Calculated properties

Al₄Mg₅Pd₄ in I4/m, No. 87 | r²SCAN | elastic stiffness C11: 115 GPa | elastic stiffness C12: 58.6 GPa | elastic stiffness C13: 83.7 GPa | elastic stiffness C33: 97.1 GPa | elastic stiffness C44: 60.3 GPa | elastic stiffness C66: 39.2 GPa
monoclinic double perovskite Lu₂MnNiO₆ | r²SCAN+U | elastic stiffness C46: 0.4 GPa